Computed values

r2SCAN+rVV10 gives Ag3Sm2RbSe5 (Cmcm) a crystal density of 6.42 g/cm3 and a decomposition energy (negative if stable) of -16 meV atom⁻¹.
r2SCAN meta-GGA gives K2HfO3 (P63/mcm) a crystal density of 5.58 g/cm3, a decomposition energy (negative if stable) of -25 meV atom⁻¹ and a cohesion energy of 5.49 eV atom⁻¹.
r2SCAN meta-GGA predicts that Ga2Rh3Ca (P6/mmm) has a crystal density of 7.91 g/cm3, a decomposition energy (negative if stable) of 3 meV atom⁻¹, a cohesion energy of 4.70 eV atom⁻¹ and a N(EF) of 0.51 per eV per atom.
r2SCAN+rVV10 predicts that RaSbO2I (Cmcm) has a crystal density of 6.55 g/cm3, a decomposition energy (negative if stable) of -43 meV atom⁻¹ and a cohesion energy of 4.37 eV atom⁻¹.
r2SCAN meta-GGA predicts that Th3Si4 (Immm) has a crystal density of 8.47 g/cm3, a decomposition energy (negative if stable) of 10 meV atom⁻¹, a cohesion energy of 5.90 eV atom⁻¹ and a N(EF) of 0.60 per eV per atom.
r2SCAN meta-GGA gives SnCo8Sc3 (P3m1) a crystal density of 7.28 g/cm3, a decomposition energy (negative if stable) of 27 meV atom⁻¹, a cohesion energy of 4.66 eV atom⁻¹ and a N(EF) of 0.74 per eV per atom.
r2SCAN meta-GGA predicts that YTh2B6C3 (P6/mmm) has a crystal density of 7.60 g/cm3, a decomposition energy (negative if stable) of -31 meV atom⁻¹, a cohesion energy of 6.96 eV atom⁻¹ and a N(EF) of 0.23 per eV per atom.
r2SCAN meta-GGA predicts that Ba2SeO5 (I4mm) has a crystal density of 5.25 g/cm3, a decomposition energy (negative if stable) of 28 meV atom⁻¹ and a cohesion energy of 4.67 eV atom⁻¹.
r2SCAN+U predicts that V3Mg3CuKO12 (C2/c) has a crystal density of 3.53 g/cm3 and a decomposition energy (negative if stable) of -12 meV atom⁻¹.
r2SCAN meta-GGA gives Co3Ga2Ge (Cmmm) a crystal density of 9.20 g/cm3, a decomposition energy (negative if stable) of 56 meV atom⁻¹, a cohesion energy of 4.06 eV atom⁻¹ and a N(EF) of 0.34 per eV per atom.
r2SCAN meta-GGA gives Mn2FeGe3 (P212121) a crystal density of 7.75 g/cm3, a decomposition energy (negative if stable) of 123 meV atom⁻¹, a cohesion energy of 3.80 eV atom⁻¹ and a N(EF) of 0.56 per eV per atom.
r2SCAN meta-GGA gives NbTi3C4 (Pm-3m) a crystal density of 5.66 g/cm3, a decomposition energy (negative if stable) of 2 meV atom⁻¹, a cohesion energy of 7.29 eV atom⁻¹ and a N(EF) of 0.23 per eV per atom.
r2SCAN meta-GGA gives AlSc2Y (P4/mmm) a crystal density of 3.60 g/cm3, a decomposition energy (negative if stable) of 65 meV atom⁻¹, a cohesion energy of 4.16 eV atom⁻¹ and a N(EF) of 0.75 per eV per atom.
r2SCAN meta-GGA predicts that SnNiSb (Pmn21) has a crystal density of 7.95 g/cm3, a decomposition energy (negative if stable) of 36 meV atom⁻¹, a cohesion energy of 3.63 eV atom⁻¹ and a N(EF) of 0.29 per eV per atom.
r2SCAN meta-GGA predicts that Ba3AlF9 (Pnma) has a crystal density of 4.89 g/cm3, a decomposition energy (negative if stable) of 8 meV atom⁻¹ and a cohesion energy of 5.48 eV atom⁻¹.
r2SCAN meta-GGA predicts that Au3Mn (P63/mmc) has a crystal density of 15.73 g/cm3, a decomposition energy (negative if stable) of 24 meV atom⁻¹, a cohesion energy of 3.59 eV atom⁻¹ and a N(EF) of 0.36 per eV per atom.
r2SCAN meta-GGA predicts that Ga4GeSb2Se (I-4) has a crystal density of 5.33 g/cm3, a decomposition energy (negative if stable) of 18 meV atom⁻¹ and a cohesion energy of 3.13 eV atom⁻¹.
r2SCAN meta-GGA gives Co9Si4B2 (I-42m) a crystal density of 7.39 g/cm3, a decomposition energy (negative if stable) of -4 meV atom⁻¹, a cohesion energy of 5.25 eV atom⁻¹ and a N(EF) of 0.28 per eV per atom.
r2SCAN meta-GGA gives Ra2CoNi4Ge4 (C2/m) a crystal density of 7.76 g/cm3, a decomposition energy (negative if stable) of 47 meV atom⁻¹, a cohesion energy of 4.15 eV atom⁻¹ and a N(EF) of 0.53 per eV per atom.
r2SCAN+rVV10 gives Bi2SeS2 (Pnma) a crystal density of 7.14 g/cm3, a decomposition energy (negative if stable) of 4 meV atom⁻¹ and a cohesion energy of 3.23 eV atom⁻¹.
r2SCAN+rVV10 gives Ta2AgF12 (P-1) a crystal density of 5.55 g/cm3, a decomposition energy (negative if stable) of -10 meV atom⁻¹ and a cohesion energy of 5.07 eV atom⁻¹.
r2SCAN meta-GGA predicts that Zn2GeSiN4 (P21) has a crystal density of 5.51 g/cm3, a decomposition energy (negative if stable) of 6 meV atom⁻¹ and a cohesion energy of 4.46 eV atom⁻¹.
r2SCAN meta-GGA gives NaScSi2O6 (C2/c) a crystal density of 3.21 g/cm3, a decomposition energy (negative if stable) of -32 meV atom⁻¹ and a cohesion energy of 6.31 eV atom⁻¹.
r2SCAN+rVV10 predicts that MgHgPb2As4 (I-4) has a crystal density of 6.67 g/cm3, a decomposition energy (negative if stable) of 162 meV atom⁻¹, a cohesion energy of 2.69 eV atom⁻¹ and a N(EF) of 0.01 per eV per atom.
r2SCAN+rVV10 predicts that Bi3O2S3 (I4/mmm) has a crystal density of 7.63 g/cm3, a decomposition energy (negative if stable) of 31 meV atom⁻¹ and a cohesion energy of 3.66 eV atom⁻¹.
optB86b-vdW predicts that Bi2Sn3Se6 (R-3m) has a crystal density of 6.73 g/cm3 and a decomposition energy (negative if stable) of 1 meV atom⁻¹. In experiments on Bi2Sn3Se6 (cubic, Fm-3m), the density is 6.5578 g/cm³ (calculated from X-ray cell).
r2SCAN meta-GGA gives Ga2Co3B2 (Cmmm) a crystal density of 8.17 g/cm3, a decomposition energy (negative if stable) of 131 meV atom⁻¹, a cohesion energy of 4.73 eV atom⁻¹ and a N(EF) of 0.32 per eV per atom.
r2SCAN+U predicts that MnSe2O5 (C2/c) has a crystal density of 4.27 g/cm3 and a decomposition energy (negative if stable) of -18 meV atom⁻¹. Measurements on MnSe2O5 (ZnSe2O5 type, Pbcn) find a density of 4.2 g/cm³ (single crystal).
r2SCAN meta-GGA predicts that half-Heusler BiPtCe has a crystal density of 11.16 g/cm3, a decomposition energy (negative if stable) of -85 meV atom⁻¹, a cohesion energy of 5.10 eV atom⁻¹ and a N(EF) of 0.00 per eV per atom.
r2SCAN+rVV10 predicts that InMg2AgTe4 (I-4) has a crystal density of 4.86 g/cm3 and a cohesion energy of 3.10 eV atom⁻¹.
r2SCAN meta-GGA predicts that O3-VNaO2 has a crystal density of 4.27 g/cm3 and a decomposition energy (negative if stable) of -45 meV atom⁻¹.
r2SCAN meta-GGA predicts that Ca2NaCl5 (Cmcm) has a crystal density of 1.92 g/cm3, a decomposition energy (negative if stable) of 31 meV atom⁻¹ and a cohesion energy of 4.02 eV atom⁻¹.